First-principles data

According to r2SCAN+rVV10, SnCd2As4 (001) [Pnma, No. 62] (top layer 2 As, then 2 Cd, from the bulk band edges) has an ionization potential (IP) of 4.75 eV.
At the r2SCAN+rVV10 level, a substitutionally disordered alloy of Se0.75Fe0.25O2 [P4_2/mbc, No. 135] (remark: The cell didn't keep the structure that is given, since its atoms moved up to 1.6 Å from their sites, the atoms of one kind of site moved 0.96 Å together and it was strained by 8%, so its values are those of a distorted form) shows a mixing energy of 106.5 meV atom⁻¹, an enthalpic interaction parameter of 1.703 eV per shared site, a density of 4.07 g/cm^3 and an excess volume relative to Vegard's law of 7.6 %.
According to HSE06 hybrid DFT, the point defect Cr_In in In2Se3 [Imm2, No. 44] has a (0/−1) defect level above the top of the valence band of 0.60 eV and a (0/−1) defect level below the bottom of the conduction band of 0.54 eV.
At the HSE06 hybrid DFT level, the point defect Mg_Ga in quartz-type GaPO4 (remark: further charges may be stable) shows a (0/−1) defect level above the top of the valence band of 1.12 eV and a (0/−1) defect level below the bottom of the conduction band of 5.57 eV.
According to r2SCAN+rVV10 with HSE06 band edges, the point defect V_In in InAgTe2 [I-42d, No. 122] (remark: further charges may be stable) has a no-phonon line energy for hole trapping by the defect in charge state -3 of 0.62 eV, a dFC (hole capture, initial charge state -3) of 0.04 eV, a luminescence band maximum for radiative capture of a hole by the defect with charge -3 of 0.58 eV and an emission FWHM at 300 K for hole capture in charge state -3 of 0.11 eV.
At the r2SCAN on a learned potential's paths level, V_Al migration in rhombohedral Al4C3 (ion charge: 3, path: the easiest that leads in all three directions) shows a migration barrier Em for 3D percolation of 5.58 eV.
At the r2SCAN meta-GGA level, Sn3PO4F3 (11-20) [R3, No. 146] (top layer F, then Sn, from the bulk band edges) shows an ionization potential (IP) of 6.51 eV.
At the r2SCAN+rVV10 with HSE06 band edges level, interstitial As in stibioclaudetite (SbAsO3) [P21/c] (remark: further charges may be stable) shows a zero-phonon line for electron capture in charge state +3 of 2.36 eV, a reorganization energy for electron capture by the q = +3 defect of 1.07 eV, an average phonon energy ⟨ħω⟩ for electron trapping at a defect of charge +3 of 22 meV, a classical electron capture barrier for charge state +3 of 0.39 eV, a luminescence peak if a centre of charge +3 captures an electron radiatively of 1.29 eV and an emission linewidth at 300 K for electron capture by the +3 charge state of 0.57 eV.
At the r2SCAN+rVV10 with HSE06 band edges level, the point defect Se_Cd in Cd4Te3Se [P-43m, No. 215] shows a (+1/0) defect level above the top of the valence band of 0.19 eV, a (+1/0) defect level below the bottom of the conduction band of 1.25 eV, a (0/−2) defect level above the top of the valence band of 1.35 eV and a (0/−2) defect level below the bottom of the conduction band of 0.09 eV.
At the r2SCAN meta-GGA level, BaB2F8 (100) [C2/m, No. 12] (top layer F, then B) shows a theoretical surface band gap of 8.63 eV.
According to r2SCAN with HSE06 band edges, the point defect Cu_Y in 3R-CuYO2 (remark: further charges may be stable) has a (0/−1) defect level below the bottom of the conduction band of 2.45 eV, a (−1/−2) defect level above the top of the valence band of 1.71 eV, a (−1/−2) defect level below the bottom of the conduction band of 2.20 eV, a (−2/−4) defect level above the top of the valence band of 3.54 eV and a (−2/−4) defect level below the bottom of the conduction band of 0.38 eV.
At the r2SCAN with HSE06 band edges level, the point defect Tm_Sr in SrK2P4O12 [I-4, No. 82] (at the defect's most favorable μ limit) (remark: further charges may be stable) shows a formation energy ΔEf with the Fermi level at the center of the bandgap of 0.05 eV.
At the r2SCAN with HSE06 band edges level, the point defect Zn_i in ZnMgO2 [P3m1, No. 156] (remark: further charges may be stable) shows an unpaired electron number in the q = +2 state of 0.00 and an unpaired electron number in the q = +1 state of 1.
According to r2SCAN meta-GGA, the (110) surface of HfO2 [Pca21] (ending in 2 O over O, from the bulk band edges) has an ionization potential (IP) of 6.33 eV.
At the HSE06 hybrid DFT level, YSBr [Pmmn, No. 59] shows a theoretical monolayer bandgap Eg of 4.02 eV.
According to r2SCAN meta-GGA, a neutral Ru vacancy in SrRu4Sb12 [Im-3] (Ru-rich) has a defect formation enthalpy ΔHf of 1.84 eV.